First-principles data

At the DFT-r2SCAN level, the F-43m AlAs host with silicon incorporated at 1.56% of the arsenic lattice positions (3.4×10²⁰ cm⁻³) (periodic impurity array (q = 0), undoped r2SCAN latt. params., site sym. -43m) (remark: not checked against measurements) shows a mean nearest-neighbor distance of Si of 2.424 Å, a displacement of Si from the lattice site of 0.00 Å and a mean nearest-neighbor distance of the replaced atom in the undoped host of 2.459 Å.